Within r²SCAN, the recoil ejection of CuCl from the surface of Cl/Cu(111) at a coverage of 9.1 atoms/nm² (CuCl kicked as a unit along the outward surface normal, shared ligands included, bound by 9 Cu-Cu, 2 Cu-Cl and 2 Cl-Cu bonds, Cu 1.60 Å below the topmost atom, 0.66 nm² supercell, T = 0 K) is found to have a mean Bader charge of the Cl bonded to it (before the kick) of -0.48 e and a mean Bader charge of the Cu bonded to it (before the kick) of 0.16 e.